| Formula | Method | q_Hirshfeld(Pt) in the first reactant [e] | Second reactant's reacting Si–H bond length [Å] | Mayer bond order of the reacting Si-H bond in the second reactant | Hirshfeld charge of the silicon atom in the second reactant [e] |
|---|---|---|---|---|---|
| the gas-phase oxidative addition Pt(CH2CHCH2)2 + SiH4 → PtH(CH2CHCH2)2(SiH3) | ωB97X-D3(BJ) | 0.27 | 1.48 | 0.96 | 0.29 |